a-Al2O3 (7.2 F/nm²), surface O atom (bonded to O and 3 Al; 3.6 Å below the adsorbate-free surface's top heavy atom) beside reacted F2 (split into 2 × F (on Al)), adsorbed at a surface density of 0.90 × 10¹⁴ per cm² by r2SCAN on r2SCAN+rVV10 geometries (remark: one small patch, and a learned potential made the glass; the surface is metastable, as it has a lower form; other products may be lower) -> Bader charge of O (ground state) -0.92 e
amorphous In-Ga oxide (In:Ga = 1:5), Ga atom (with a share of the trapped electrons; neighbours O at 1.86, 1.95 and 1.97 Å; nearest metal In at 2.62 Å; 1.04 Å from the defect) at an O vacancy (charge 0; the missing O was bonded to 2 In and 2 Ga; nearest metals Ga at 1.0 Å, Ga at 2.2 Å, In at 2.2 Å, In at 2.8 Å and Ga at 3.2 Å) by HSE06 ΔSCF on r2SCAN geometries (remark: not checked against measurements; a learned potential made the glass) -> core-level Ga 2p binding-energy shift (relative to its element's mean in the defect-free film) -0.27 eV
C [Fd-3m], O on C's site next to a vacancy of C, net spin 1 μB at charge +1 and 2 μB at charge 0 by r2SCAN (remark: may be a broken-symmetry spin state; such energies were too low in their lab check) -> vertical emission energy if radiative (electron capture at charge +1) 2.98 eV, vertical photoionization energy (electron release from charge 0) 3.17 eV, vertical emission energy if radiative (hole capture at charge 0) 1.18 eV, vertical photoionization energy (hole release from charge +1) 1.38 eV
(101) face of α-cristobalite (SiO2) bearing 4.9 single silanols (≡Si–OH) per square nanometre, reaction O-Ta(NMe2)2(OH)2* + H2O → O-Ta(NMe2)(OH)3* + HNMe2 (co-reactant's ligand exchange; following O-H* + Ta(NMe2)5 → O-Ta(NMe2)4* + HNMe2 and then O-Ta(NMe2)4* + H2O → O-Ta(NMe2)3(OH)* + HNMe2 and then O-Ta(NMe2)3(OH)* + H2O → O-Ta(NMe2)2(OH)2* + HNMe2; the grafted Ta is bonded to one O and one OH of the surface), A_cell = 1.63 nm² by transition-state theory on HSE06-D3(BJ)//r2SCAN+rVV10 (remark: r2SCAN+rVV10 missed its lab check on barriers; the products lie above the transition state) -> log10 of the rate of crossing the barrier in s⁻¹ (from the gas at 1 Torr, per free site, 200 °C) 4.8, log10 of the rate of crossing the barrier in s⁻¹ (from the gas at 1 Torr, per free site, 300 °C) 4.3, log10 of the rate of crossing the barrier in s⁻¹ (from the gas at 1 Torr, per free site, 400 °C) 3.9, log10 of the rate constant of crossing the barrier in s⁻¹ (from the adsorbed state, 100 °C) 7.6, log10 of the rate constant of crossing the barrier in s⁻¹ (from the adsorbed state, 200 °C) 8.6, log10 of the rate constant of crossing the barrier in s⁻¹ (from the adsorbed state, 300 °C) 9.2
TaN [P-6m2], free-standing 0.72 nm thick (0001) film, 5 atomic layers, both faces Ta-terminated, with 6.7 F atoms/nm² adsorbed in an ordered layer on the top face by PBEsol on rescaled r2SCAN geometries (remark: this method missed its lab check on elements' work functions) -> work function (mean of the top and bottom faces) 4.82 eV
gaseous TaS2, name: tantalum disulfide by binary-encounter-Bethe (BEB) theory on G0W0 levels//ωB97X-D3(BJ) (remark: not checked against measurements) -> total electron-impact ionization cross section at 70 eV 14.2 Å², total electron-impact ionization cross section at 100 eV 13.1 Å², total electron-impact ionization cross section at 200 eV 9.68 Å², total electron-impact ionization cross section at 500 eV 5.39 Å², total electron-impact ionization cross section at 1000 eV 3.20 Å²
a single Al adatom on Pt(111) under 3% of biaxial tension by RPBE (remark: not checked against measurements) -> hopping diffusion barrier in the easiest direction 0.250 eV, barrier for exchange with a surface atom 0.345 eV
Si2N2O [Cmc21], N_O–C_N, charge -1, spin 1/2, about C1 symmetry, nucleus: Si with 3 N at 1.62 to 1.76 Å and 1 C at 1.82 Å, 1.82 Å from the atom with the most spin by PBEsol on HSE06 geometries (remark: the isotropic part lacks core polarization) -> isotropic ²⁹Si hyperfine coupling a 18.4 MHz, axial ²⁹Si hyperfine coupling b (A∥ = a + 2b) 0.53 MHz